First-principles data

Rb3KAg2P2 in Pm, Cd substituting for Ag, 1 in 8 by HSE06 -> theoretical width of the largest electronic gap close to EF 1.502 eV, theoretical HOMO-LUMO gap 0.000 eV
ScAg3As2O8 in C2/m, substitutional S on the O site (site 1 of 3), 1 in 16 by MN15 -> theoretical width of the largest electronic gap close to EF 3.964 eV, theoretical HOMO-LUMO gap 3.964 eV
brownmillerite Ca2Al2O5, substitutional C on the Al site (4-fold site), 1 in 8 by HSE06 -> theoretical width of the largest electronic gap close to EF 2.563 eV, theoretical HOMO-LUMO gap 2.563 eV, total spin magnetic moment of the cell 1 μ_B, largest local spin magnetic moment μ_spin 0.239 μ_B
Cd3Zn2S2Te3 in Imm2, neutral native Cd interstitial, 30-atom cell by HSE06 -> theoretical width of the largest electronic gap close to EF 0.355 eV, theoretical HOMO-LUMO gap 0.000 eV